Simulation summary

According to hybrid DFT (HSE06), the (10-10) facet of PdZn5 (#189) (12.2 Å thick film) has a theoretical Eg of 0.00 eV. According to TM, the (110) facet of AgInPtSc (#216) (11.6 Å thick film) (remark: doubtful: it includes the strain energy of another functional's geometry) has a γ_surf of 1.45 J m-2. At the DFT-LDA level, the (111) facet of OSc6Sn2 (#225) (15.3 Å thick film) shows a density of states within about 0.2 eV of the Fermi energy of 1.318 states/eV per atom. According to hybrid DFT (HSE06), Se(Ni) in spinel nickel orthogermanate (with 12.5% selenium) has a theoretical widest DOS gap near the Fermi level EF of 2.111 eV, a theoretical HOMO-LUMO energy gap ΔEHL of 2.111 eV, a net spin magnetisation per cell of 14 μB and a highest spin moment of any atom of 1.754 μB. At the r2SCAN+D3(BJ)-ATM level, a neutral H interstitial in YSc4InN6 (P-3m1) (36-atom cell) shows a theoretical widest DOS gap near the Fermi level EF of 0.727 eV and a theoretical HOMO-LUMO energy gap ΔEHL of 0.000 eV. At the r2SCAN+D3(BJ) level, neutral Vac(Cl) in a sheet of ClH2La (72 atoms/cell) (remark: doubtful) shows an ionization potential (IP) of 4.46 eV. At the DFT (r2SCAN) level, a sheet of Mo2S2SeTe (Pm) (2 layers) (remark: doubtful) shows an EA of 3.79 eV. According to DFT (r2SCAN), the (001) surface of Ni2B (Pnma) (9.3 Å film) has an E_vac − EF of 4.82 eV. According to DFT-LDA, neutral Au(Cu) in AuCu2Mg3Y3 (#157) (27 atoms/cell) has a density of states within about 0.4 eV of the Fermi energy of 0.849 states/eV per atom. According to MS1, neutral H(i) in wurtzstannite Cu2GeMnS4 (32 atoms/cell) has a net spin magnetisation per cell of 19 μB and a highest spin moment of any atom of 4.356 μB. At the DFT (r2SCAN) level, In(Mn) in Br6Cs2Mn (#225) (1 of 4 replaced) shows a lattice parameter a of 10.77 angstrom, a mean dopant–neighbour distance over the 6 closest atoms of 2.699 angstrom and a volume change per atom of 0.628 %. At the DD-PBE0 level, α-V2O5 (Pmmn) shows a theoretical widest DOS gap near the Fermi level EF of 3.242 eV and a theoretical HOMO-LUMO energy gap ΔEHL of 3.242 eV. In experiments on it, the band gap is 2.2 eV (indirect). At the r2SCAN+rVV10 level, Ir(Fe) in L12 FePd3 (#221) (1 of 8 replaced) shows a density of states within about 0.4 eV of the Fermi energy of 0.782 states/eV per atom, a spin polarisation near the Fermi level of -48.96 % and a highest spin moment of any atom of 3.614 μB. At the DFT (PBEsol) level, the (001) facet of Pu (plutonium) (#70) (10.5 Å thick film) shows a density of states within about 0.2 eV of the Fermi energy of 2.836 states/eV per atom. According to DFT (r2SCAN), Au(Co) (next to 6 Co, 2 Pd and 4 Pt) in Co5PdPt2 (#139) (1 of 20 replaced) (remark: doubtful: the cells may differ in a second way, such as a distortion that only some of them made, so their differences needn't come from the stated change) has a lattice parameter a of 5.305 angstrom, a lattice parameter c of 7.390 angstrom and a volume change per atom of 1.117 %. At the DFT (PBEsol) level, Cu(Ni) (site 1 of 3) in AgAuIn5Ni5 (#8) (1 of 15 replaced) shows a substitution energy of 0.26 eV. According to OFR2, AuK3O2Rb2Te (#115) has an effective mass of electrons of 0.96 m₀. According to DFT (r2SCAN), CdCs2O4Ti (#82) has an onset of the high-absorption region (α ≥ 10/μm) of 4.649 eV, a reflectance (589 nm) of 10.01 %, an optical constant n at 589 nm of 1.926, a 589 nm extinction coefficient of 0.000, an optical constant n at 193 nm of 2.146 and a 193 nm extinction coefficient of 0.891. According to DFT (PBEsol), the (110) facet of H4N2Sr (#141) (9.6 Å thick film) has a γ_surf of 0.34 J m-2. At the DFT (r2SCAN) level, neutral H(i) in Cu9In2Sc (#12) (36-atom supercell, referenced to the pure elements) (remark: doubtful: a label or description may not fit the structure that was computed) shows an E_f of 0.12 eV. According to DFT (r2SCAN), SrBiCuS2Te (Cmcm) has a hole effective mass mh* harmonically averaged over directions of 0.787 m₀. At the MS-B86bl level, the (100) facet of BiFrNa2 (#59) (8.2 Å thick film) shows a theoretical Eg of 0.00 eV. At the DFT (PBEsol) level, the (100) facet of ordered In0.2Al0.8P (#82) (4.4 Å thick film) shows a theoretical Eg of 0.76 eV. At the DFT-LDA level, a (100) thin film of BeTe3Zn2 (thickness ≈ 8 Å, indexed as {110} in the underlying cubic cell, S substituted for the outermost Te) shows an ionization potential (IP) of 5.67 eV. According to HSE06+D3(BJ), NbS6V (#2) has a theoretical Eg of 1.11 eV. At the PBEsol+DMFT level, CrSe4SnZn (#74) shows a largest paramagnetic-state d-shell local moment at long times of 3.619 μB and a largest instantaneous d-shell magnetic moment of 3.793 μB. At the DFT (r2SCAN) level, the (001) facet of Mg3PdPt (#63) (9.1 Å thick film) shows a γ_surf of 1.14 J m-2. At the DFT (PBEsol) level, neutral Vac(Ti) (8-fold site) in Te8Ti5 (#12) (26 atoms/cell) shows a density of states within about 0.4 eV of the Fermi energy of 0.653 states/eV per atom. At the DFT (r2SCAN) level, the (001) facet of Ni2PdSn4 (#12) (10.1 Å thick film) shows an E_vac − EF of 4.37 eV. At the DFT (PBEsol) level, the (110) facet of FeGa4Rh5 (#123) (4.2 Å thick film) shows a γ_surf of 1.82 J m-2. At the DFT (PBEsol) level, a (10-11) thin film of Au3Ba4 (thickness ≈ 9 Å) shows a lattice parameter a of 5.518 angstrom, a b lattice parameter of 18.50 angstrom, an average nearest-neighbor distance of 3.200 angstrom and a z_max − z_min of the atomic positions of 8.274 angstrom. According to DFT (r2SCAN), the (100) facet of InRh2Zr2 (#127) (11.2 Å thick film) has a γ_surf of 1.78 J m-2.